Computed values

5-atom Ta nucleus on a Rh(111) substrate, lowest heaped or upright form
functional: PBEsol
closest Ta···Ta contact within the cluster: 2.64 Å
distance to the nearest surface Rh atom: 2.47 Å
total Bader charge of the cluster: 2.94 e
cluster net spin magnetic moment from Hirshfeld analysis: 0.0 μ_B
E_adh, frozen free-cluster reference (positive = bound): 19.49 eV